With HSE06, we obtain for AsSr [P-6m2] a calculated Eg of 0.52 eV.